First-principles data

Task: estimate the DD-PBE0 on HSE06 geometries result for Ga on In's site next to Zn on In's site in bixbyite In2O3 [Ia-3] (charge 0, spin 1/2, on the In site with 6 O at a mean 2.18 Å and the In site with 6 O at a mean 2.19 Å, about C1 symmetry) (remark: a lower, rearranged state exists).
Answer: net spin magnetization summed over all Ga sites -0.01 electrons, net spin magnetization summed over all In sites -0.02 electrons, net spin magnetization summed over all O sites 1.02 electrons and net spin magnetization summed over all Zn sites 0.00 electrons

Q: What does RPBE//rev-vdW-DF2 give for *ZrCl4 + *H → *ZrCl3 + *HCl on ZrAl3(110) (D0₂₃, Al-terminated) (remark: this method puts whole depositions too far uphill)?
A: The ΔEr (each adsorbed species calculated separately) is 2.01 eV.

Q: What does r2SCAN give for GeTe [R3m] (polar rhombohedral structure, in compression along [2-1-10], other stresses relaxed)?
A: The lateral strain in the [01-10] direction at 0.8% axial compression is 0.2 %, the lateral strain in the [01-10] direction at 2% axial compression is 0.7 %, the lateral strain in the [01-10] direction at 4% axial compression is 1.6 %, the lateral strain in the [01-10] direction at 6% axial compression is 4.1 %, the lateral strain in the [01-10] direction at 8% axial compression is 6.1 % and the lateral strain in the [01-10] direction at 10% axial compression is 7.2 %.

Q: What does r2SCAN+rVV10 give for a shorted capacitor of polar (Pca21) Hf0.5Zr0.5O2 (001) between Mo(110) electrodes (8 cation planes thick, ordered alloy, bcc Mo strained to fit the film, abrupt single-domain model, polarization counted from cubic fluorite, with Sr in place of all the outermost cations and 1 O removed for each outermost cation at its top interface, polarized toward the top interface, at the interface that the polarization points away from) (remark: not checked against measurements; the film became distorted at an interface)?
A: The areal density of contacts between zirconium in the film and molybdenum in the electrode is 12.6 per nm², the shortest contact distance between film Zr and electrode Mo atoms is 2.97 angstrom and the average Zr–Mo contact length (Zr in the film, Mo in the electrode) is 3.39 angstrom.

Task: estimate the HSE06 result for an oxygen divacancy in α-Al2O3 [R-3c, No. 167] (total spin moment of 0 μB in the 0 charge state and 1 μB in the -1 charge state) (remark: such values missed their lab check).
Answer: Franck–Condon shift dFC in charge state 0, from the geometry of charge state -1 1.28 eV, Huang–Rhys factor S for relaxation in charge state 0 from the geometry of charge state -1 27, effective phonon energy at charge 0, 0/-1 configuration coordinate 38 meV, Franck–Condon shift dFC in charge state -1, from the geometry of charge state 0 1.08 eV, Huang–Rhys factor S for relaxation in charge state -1 from the geometry of charge state 0 25 and effective phonon energy at charge -1, 0/-1 configuration coordinate 33 meV

Q: What does r2SCAN+rVV10 give for a C atom (bonded to 2 H and 2 C; one of 2 alike) of intact adsorbed BuSH on ZrO2(-111) (monoclinic, clean surface) (coverage = 0.75/nm2) (remark: at best metastable, as a reacted form is lower)?
A: The d(C–H) is 1.10 angstrom, the internuclear distance of the carbon-carbon bond is 1.52 angstrom and the Δz above the uppermost heavy atom of the adsorbate-free surface is 2.6 angstrom.

Q: What does harmonic transition-state theory on optB88-vdW//rev-vdW-DF2 give for the reaction Ru(Cp)* + O* → Ru* + cyclo[CH(O)CHCHCHCH]* on Ru(10-15) (remark: the same calculation in rev-vdW-DF2 missed its lab check on barriers; an adsorbate's ring lies on the surface, and has nearly left its metal; the saddle is only one stage's, and another may be higher; the barrier may be far too high, as the path may not begin at the reactant's lowest pose; DFT didn't follow the whole path)?
A: The log10(kf/s⁻¹) at 200 °C, per site at unit coverages is -12.0, the log10(kf/s⁻¹) at 300 °C, per site at unit coverages is -7.6 and the log10(kf/s⁻¹) at 400 °C, per site at unit coverages is -4.6.

Task: estimate the r2SCAN result for InSb (F-43m) with Te replacing 6.25% of the Sb atoms (9.0×10²⁰ cm⁻³) (periodically arranged neutral impurities, cell dimensions from r2SCAN+rVV10 for the undoped crystal, no spin-orbit interaction) (remark: not checked against measurements).
Answer: EF − EC (rigid-band approximation, undoped host at the same electron concentration) 1.082 eV and rigid-band density of states at the Fermi level of the undoped host at the same electron concentration 4.1e+21 per eV per cm³